Task: estimate the r2SCAN result for the neutral Pd vacancy in Fe$_4$Pt$_3$Pd (#123) (32-atom supercell).
Answer: density of states within about 0.4 eV of the Fermi energy 0.621 states/eV per atom, spin polarization near the Fermi level -54.74 %, total spin moment m$_s$ of the cell 55.56 μB and largest atomic spin magnetic moment 3.198 μB

Task: estimate the MS-PBEl result for a free-standing 2D crystal of PtVMoSe$_6$.
Answer: density of states within about 0.4 eV of the Fermi energy 0.397 states/eV per atom

Q: What does r2SCAN+rVV10 give for the neutral Ni vacancy in NbNiCuAl (#216) (32-atom supercell)?
A: The density of states within about 0.4 eV of the Fermi energy is 0.503 states/eV per atom.

Task: estimate the r2SCAN result for the neutral La vacancy (8-fold site) in La$_3$YGa$_4$ (#123) (32-atom supercell).
Answer: density of states within about 0.4 eV of the Fermi energy 0.627 states/eV per atom

Task: estimate the HSE12s result for a neutral Zn-on-Rh antisite in Ca$_2$Rh$_3$Zn (#166) (24-atom supercell).
Answer: density of states within about 0.4 eV of the Fermi energy 0.401 states/eV per atom

Q: What does r2SCAN+D3(BJ) give for Nb$_2$C (#164)?
A: The density of states within about 0.4 eV of the Fermi energy is 0.437 states/eV per atom.

Task: estimate the r2SCAN result for a neutral Co-on-Fe antisite in FeCo$_2$Ga$_4$ (#139) (28-atom supercell) (remark: doubtful).
Answer: density of states within about 0.4 eV of the Fermi energy 0.392 states/eV per atom, spin polarization near the Fermi level -26.19 %, total spin moment m$_s$ of the cell 0.613 μB and largest atomic spin magnetic moment 2.036 μB

Task: estimate the HSE06 result for a neutral Al vacancy in WMnFeAl (F-43m) (32-atom cell).
Answer: density of states within about 0.4 eV of the Fermi energy 0.433 states/eV per atom, spin polarization near the Fermi level -36.95 %, total spin moment m$_s$ of the cell 39.55 μB and largest atomic spin magnetic moment 3.487 μB

Q: What does r2SCAN give for Mn substituting for Si (next to 2 Si and 6 Zr) in ZrSi2 (Cmcm) (1 in 36)?
A: The density of states within about 0.4 eV of the Fermi energy is 0.226 states/eV per atom, the spin polarization near the Fermi level is 0.41 %, the total spin moment m$_s$ of the cell is 3.983 μB and the largest atomic spin magnetic moment is 3.635 μB.

Q: What does SOGGA give for the neutral Ge vacancy (site 10 of 10) in Ge$_{10}$Si$_5$C (#1) (32-atom supercell)?
A: The density of states within about 0.4 eV of the Fermi energy is 0.116 states/eV per atom.

Task: estimate the r2SCAN+D3(BJ) result for the neutral H vacancy in AuTeH (#2) (36-atom supercell).
Answer: density of states within about 0.4 eV of the Fermi energy 0.149 states/eV per atom

Task: estimate the LDA result for a neutral S vacancy (next to 4 Ni) in Ni6AgS8 (R-3) (30-atom cell).
Answer: density of states within about 0.4 eV of the Fermi energy 0.580 states/eV per atom

Task: estimate the r2SCAN+rVV10 result for a neutral Mo interstitial in Mo6MnTe6 (C2/m) (26-atom cell) (remark: not the ground state; doubtful).
Answer: density of states within about 0.4 eV of the Fermi energy 0.323 states/eV per atom, spin polarization near the Fermi level 19.24 %, total spin moment m$_s$ of the cell 5.883 μB and largest atomic spin magnetic moment 4.105 μB

Task: estimate the MS-PBEl result for the neutral Ni vacancy (8-fold site) in SrY$_2$Ni$_4$Ga$_2$ (#12) (27-atom supercell).
Answer: density of states within about 0.4 eV of the Fermi energy 0.672 states/eV per atom

Q: What does r2SCAN+D3(BJ) give for CaMg$_6$Zn$_6$ (#191)?
A: The density of states within about 0.4 eV of the Fermi energy is 0.289 states/eV per atom.

Q: What does PBEsol give for the neutral Fe vacancy (site 2 of 2) in Fe$_2$CoPt (#119) (36-atom supercell)?
A: The density of states within about 0.4 eV of the Fermi energy is 1.112 states/eV per atom, the spin polarization near the Fermi level is -34.50 %, the total spin moment m$_s$ of the cell is 63.17 μB and the largest atomic spin magnetic moment is 2.782 μB.

Q: What does PBEsol give for Ni substituting for Fe (site 5 of 5) in Mn2Fe5Co (R3m) (5% Ni) (remark: doubtful: the cells may be in different spin or electronic states, so their differences needn't come from the stated change)?
A: The density of states within about 0.4 eV of the Fermi energy is 1.362 states/eV per atom and the total spin moment m$_s$ of the cell is 7.816 μB.

Task: estimate the r2SCAN+D3(BJ)-ATM result for TiMo3S4Se4 (P3m1) (remark: doubtful: the average over energy may be far from the value at the Fermi level itself, and can even change the other way).
Answer: density of states within about 0.4 eV of the Fermi energy 0.117 states/eV per atom

Q: What does r2SCAN give for Pd$_4$Ag$_5$ (#139) (remark: doubtful)?
A: The density of states within about 0.4 eV of the Fermi energy is 0.509 states/eV per atom.

Q: What does HISS give for MgSc$_6$Sn (#187)?
A: The density of states within about 0.4 eV of the Fermi energy is 1.017 states/eV per atom.

Task: estimate the r2SCAN result for HfMo3 (Immm).
Answer: density of states within about 0.4 eV of the Fermi energy 0.637 states/eV per atom, G$_{Hill}$ 83.65 GPa, Hill Young's modulus E$_H$ 222.1 GPa, Hill-averaged Poisson ratio 0.327, aggregate compressional wave velocity V$_P$ 5.311 km s⁻¹ and transverse wave speed c$_T$ in a polycrystalline solid 2.691 km s⁻¹

Q: What does LDA give for the neutral Cu vacancy (site 1 of 3) in ScCu$_9$In$_2$ (#12) (36-atom supercell)?
A: The density of states within about 0.4 eV of the Fermi energy is 0.482 states/eV per atom.

Q: What does MS1 give for a Zn substitutional on Cu (site 2 of 2) in Cu$_3$SbTe$_4$ (#121) (1 in every 12 substituted)?
A: The density of states within about 0.4 eV of the Fermi energy is 0.364 states/eV per atom.

Q: What does HSE06 give for HfCu$_4$Al (#216)?
A: The density of states within about 0.4 eV of the Fermi energy is 0.351 states/eV per atom.